Computed values

VSiO(PO4)2 (P4/ncc) | r²SCAN+U | root-mean-square displacement of vanadium along the c axis at 298 K: 0.086 angstrom | u_rms of V perpendicular to c at 298 K: 0.064 angstrom | root-mean-square displacement of silicon along the c axis at 298 K: 0.067 angstrom | u_rms of Si perpendicular to c at 298 K: 0.079 angstrom | root-mean-square displacement of phosphorus along the c axis at 298 K: 0.081 angstrom | u_rms of P perpendicular to c at 298 K: 0.069 angstrom